Simulation summary

r2SCAN+U run on LiAc3Mn2O9 (space group P-3m1) finished: mean electron mass = 1.50 electron masses
r2SCAN meta-GGA run on scandium manganese gold carbide (Sc2MnAuC) (space group No. 123) finished: elastic constant (C11) = 255 GPa, elastic constant (C12) = 42.2 GPa, elastic constant (C13) = 61.2 GPa, elastic constant (C33) = 263 GPa, elastic constant (C44) = 69.7 GPa, elastic constant (C66) = 65.3 GPa
HSE06 hybrid DFT run on thallium manganese fluoride (TlMnF6) (space group No. 2) finished: sizes of the largest moments within atomic spheres (Mn) = 3.30 μB
r2SCAN meta-GGA run on Ti6Ru5Ir (space group Immm) finished: unscreened plasma energy of free electrons = 4.14 eV, least unscreened plasma energy over polarisations = 4.05 eV, lowest plasmon = 11.08 eV, sunlight absorbed by an opaque piece = 44 %, daylight through a 10 nm film = 11 %, width of hyperbolic range = 0.00 eV
r2SCAN+rVV10 run on Br6InSbTl2 (space group No. 146) finished: electron mass (in the ab plane) = 1.7 m_e, electron mass (along c) = 0.89 m_e
r2SCAN+rVV10 run on BFS (space group No. 38) finished: volume = 16.9 Å³ per atom
r2SCAN meta-GGA run on La-In compound La8In3 (space group No. 12) finished: volume = 32.5 Å³ per atom
r2SCAN meta-GGA run on Nb-V-Mo compound NbV5Mo6 (space group No. 71) finished: mean Bader basin volume (Nb) = 14.4 Å³, mean Bader basin volume (V) = 10.9 Å³, mean Bader basin volume (Mo) = 17.9 Å³
r2SCAN+U run on strontium cerium iron oxide (Sr3CeFe2O9) (space group No. 164) finished: calculated whole band gap of the insulating spin = 2.02 eV
HSE06 hybrid DFT run on Cl2F2Fe (space group No. 65) finished: calculated least direct gap = 1.82 eV
r2SCAN meta-GGA run on Ni3Cu2Al (space group P-3m1) finished: electrons per atom (filled shells, Ni 3d) = 8.9, band centre from the Fermi level (filled shells, Ni 3d) = -1.81 eV, electrons per atom (filled shells, Cu 3d) = 9.8, band centre from the Fermi level (filled shells, Cu 3d) = -3.08 eV, electrons per atom (filled shells, Al 3p) = 2.5, band centre from the Fermi level (filled shells, Al 3p) = -4.31 eV
r2SCAN+rVV10 shifted to the HSE06 gap run on INSr2 (space group No. 194) finished: refractive index at long wavelengths = 2.21, electronic permittivity = 4.89, refractive index at 589 nm = 2.34, birefringence at long wavelengths = 0.058, birefringence at 589 nm = 0.071, Abbe number = 11
r2SCAN meta-GGA run on Lu3Ir (space group Pnma) finished: calculated band gap = 0.00 eV
r2SCAN meta-GGA run on BiCNa2O7P (space group No. 11) finished: mean electron mass = 0.97 electron masses
r2SCAN meta-GGA run on Ge2SSc6Se3 (space group No. 12) finished: interband ε2 (0.5 eV) = 6.5, interband ε2 (0.75 eV) = 6.2, interband ε2 (1 eV) = 6.1, interband ε2 (1.25 eV) = 8.6, interband ε2 (1.5 eV) = 10, interband ε2 (2 eV) = 12
r2SCAN+U+rVV10 run on MnIn2Cl2F2 (space group C2/m) finished: nearest neighbours (Mn–F) = 2.11 Å, nearest neighbours (In–F) = 2.46 Å, nearest neighbours (Mn–Cl) = 2.53 Å